Simulation summary

Task: estimate the r2SCAN result for Fe2Sb2SeS (P-1, triclinic).
Answer: mixing enthalpy with respect to P21/c FeSbSe and P21/c FeSbS 9.901 meV atom⁻¹

Q: What does MGGAC give for a (110) thin film of CuAgScY (film thickness ~10 Å)?
A: The theoretical band-gap energy is 0.00 eV.

Q: What does SOGGA give for aluminum on the mercury site (site 3 of 3) in Zn5Hg3S6Se2 (P3m1, trigonal) (1 in every 9 substituted)?
A: The theoretical highest occupied to lowest unoccupied eigenvalue gap is 0.000 eV.

Q: What does N12-SX give for a 2D sheet of ScTe3 (Cmcm, orthorhombic) (thickness 1 layer)?
A: The D(E) averaged from about 0.2 eV below to about 0.2 eV above EF is 0.172 states/eV per atom.